4H-SiC(000-1) with one H on each top C atom, after adsorbing 3.1 HCl per nm² (0.98 nm² cell) was studied in r2SCAN+rVV10 (remark: a rebuilt layer, which a real surface needn't reach; from a provisional projection; on the hexagonally stacked one of this polytype's two terraces), where its mean ICOHP for H-C pairs where the added H binds to 1 C equals -9.25 eV and its mean H-C bond order (ICOBI) for added H bonded to 1 C equals 0.91.